First-principles data

1. rhombohedral MgHgSeTe [R3m, #160], neutral F at an interstitial site (F_i), supercell size: 28 atoms, reference: pure elements: PET-MAD-S 1.6 (machine-learned potential) E_form -3.92 eV
2. tetragonal Si3CGe2 [I-4m2, #119]: r2SCAN+D3(BJ) near-Fermi-level density of states (DOS, window half-width ≈ 0.4 eV) 0.077 states/eV per atom
3. rhombohedral Sc4Y2O9 [R3, #146]: DFT-HSE06 calculated largest spacing between adjacent energy levels near the Fermi level 5.353 eV, calculated highest occupied to lowest unoccupied eigenvalue gap 5.353 eV
4. trigonal CaZn2Sb2 [P-3m1, #164], neutral Ca vacancy (V_Ca), supercell size: 30 atoms, reference: pure elements: AM05 (remark: doubtful: it includes the strain energy of another functional's geometry) E_form 3.19 eV